Calculated properties

nitrogen-vacancy–fluorine complex near the interface of Si₃N₄-capped polar GaN, a-Si₃N₄/GaN(0001) Ga-face, interface 1, 1.2 Å into the a-Si₃N₄ / DFT (r2SCAN) (remark: one site in one model; not checked against measurements) / binding energy (positive if bound) relative to interstitial F 4.7 Å into the amorphous Si3N4 (Fermi level at the VBM of GaN) 4.14 eV / binding energy (positive if bound) relative to interstitial F 4.7 Å into the amorphous Si3N4 (Fermi level at mid-gap of GaN) 2.27 eV / binding energy (positive if bound) relative to interstitial F 4.7 Å into the amorphous Si3N4 (Fermi level at the CBM of GaN) 0.93 eV